Simulation summary

gaseous TiS⁻ (doublet, anion of: titanium monosulfide) was studied in ωB97X-D3(BJ), where its titanium–sulfur distance equals 2.125 Å. gaseous Ti(SH)3 (name: tris(sulfanyl)titanium) was studied in ωB97X-D3(BJ), where its Ti–S distance (center to ligand) equals 2.284 Å, its smallest S–Ti–S valence angle equals 119 ° and its maximum S-Ti-S angle equals 120 °. gaseous Ti(SH)4 was studied in PBE0-D3(BJ), where its Ti-L bond length (L bound through S) equals 2.269 Å, its IAO net atomic charge on the central titanium atom equals 1.05 e and its q_Bader(Ti), central atom equals 1.86 e.